- Zn(C2H5)2 adsorbed on the (111) surface of iridium precovered with 1.9 hfac per nm², 1.61 nm² cell, hfac: hexafluoroacetylacetonate: rev-vdW-DF2 total net Bader charge summed over the adsorbate atoms 0.49 e, adsorption-induced work function shift Δφ -0.64 eV, highest harmonic wavenumber of the adsorbate 3026 cm^-1
- AlCl3 on Al-terminated RuAl(100) with a preadsorbed PF3 density of 1.9 × 10¹⁴ cm⁻², 1.07 nm² cell: rev-vdW-DF2 total net Bader charge summed over the adsorbate atoms -0.37 e, adsorption-induced work function shift Δφ 0.35 eV, highest harmonic wavenumber of the adsorbate 498 cm^-1
- acetylacetone (enol) adsorbed on bare Ge(111), with adatoms and rest atoms (2×2), coverage 0.60 per nm², intact: r2SCAN+rVV10 q_ads (Bader, net) -0.78 e, ΔE_vac on adsorption -0.09 eV
- SiH3SiH2SiH2 adsorbed on Si-terminated IrSi(011) (axes b < a < c) precovered with 2.5 CH2CHCH2 per nm², 1.57 nm² cell: rev-vdW-DF2 (remark: the layer rearranges into a higher form than its reference, and a lower one may exist; an adsorbate has partly split; an adsorbed state may be short-lived) total net Bader charge summed over the adsorbate atoms 0.78 e, adsorption-induced work function shift Δφ 0.09 eV, highest harmonic wavenumber of the adsorbate 2109 cm^-1
- GeH4 on pristine hexagonal wurtzite ZnO(10-10), coverage 0.75 per nm², intact: r2SCAN+rVV10 (remark: at best metastable, as a reacted form is lower in r2SCAN+rVV10) q_ads (Bader, net) 0.08 e, ΔE_vac on adsorption -0.46 eV
- atomic I adsorbed on Rh(111) precovered with 1.9 acac per nm², 1.57 nm² cell, acac: acetylacetonate: rev-vdW-DF2 total net Bader charge summed over the adsorbate atoms -0.01 e, adsorption-induced work function shift Δφ -0.06 eV, highest harmonic wavenumber of the adsorbate 127 cm^-1
- Ti(CH3)Cl2 adsorbed on TiN(100) exposing both N and Ti atoms: rev-vdW-DF2 total net Bader charge summed over the adsorbate atoms -0.26 e, ΔΦ_ads at an area of 1.07 nm² per adsorbate 0.47 eV, highest harmonic wavenumber of the adsorbate 2977 cm^-1
- adsorbed SiH3SiHSiH3 on the silicon-terminated (210) surface of HfSi (indexed with b < c < a): rev-vdW-DF2 total net Bader charge summed over the adsorbate atoms -0.93 e, ΔΦ_ads at an area of 1.07 nm² per adsorbate -0.03 eV, highest harmonic wavenumber of the adsorbate 2164 cm^-1
- CHF3 on clean Pt(111), coverage 0.94 per nm², intact: r2SCAN+rVV10 q_ads (Bader, net) -0.03 e, ΔWF on adsorption 0.17 eV
- CH3C(CH3)N adsorbed on Al/Cu-terminated η2-CuAl(001) (axes b < c < a): rev-vdW-DF2 total net Bader charge summed over the adsorbate atoms -0.91 e, ΔΦ_ads at an area of 1.23 nm² per adsorbate -0.70 eV, highest harmonic wavenumber of the adsorbate 3007 cm^-1
- Co(CO)3(NO) adsorbed on H-terminated Si(111), with one H on each top Si atom, coverage 0.87 per nm², intact: r2SCAN+rVV10 q_ads (Bader, net) -0.02 e, ΔE_vac on adsorption 0.02 eV
- Ru(PhEt)(chd) adsorbed on Ru(10-15) precovered with 5.9 CO per nm², 1.69 nm² cell, PhEt: ethylbenzene, chd: 1,3-cyclohexadiene: rev-vdW-DF2 (remark: a bond is so stretched that an adsorbate may be little more than its pieces; an adsorbate's ring lies on the surface, and has nearly left its metal) total net Bader charge summed over the adsorbate atoms -0.16 e, adsorption-induced work function shift Δφ -1.59 eV, highest harmonic wavenumber of the adsorbate 3100 cm^-1